DFT results

| Crystal | Symmetry | System | Method | Result | lab value |
|---|---|---|---|---|---|
| LaCoO3 | C2/c, No. 15 | - | r2SCAN+U | crystal density 6.88 g cm⁻³; signed distance to the hull of all other phases (positive above) 7 meV atom⁻¹ | LaCoO3 (perovskite, R-3c): density = 7.3 g/cm³ (from unit-cell volume) |
| LiRhTe2 | P-3m1, No. 164 | - | r2SCAN+rVV10 | volume 21.4 Å^3/atom | - |
| LaCoNi4 | Cmmm, No. 65 | - | DFT-r2SCAN | volume 14.2 Å^3/atom | - |
| Ti2CoIr | Fm-3m, No. 225 | - | DFT-r2SCAN | bulk elastic modulus 202 GPa | - |
| K2SiN2 | Ibam, No. 72 | without spin polarization | r2SCAN+rVV10 | volume 16.1 Å^3/atom | - |
| YCu2 | P6/mmm, No. 191 | - | DFT-r2SCAN | formation energy -0.24 eV per atom | - |
| TlAl2PS6 | I422, No. 97 | - | DFT-r2SCAN | formation energy -0.84 eV per atom | - |
| ordered Cs0.5K2.5As | P3m1, No. 156 | - | DFT-HSE06 | calculated E_gap 0.62 eV | - |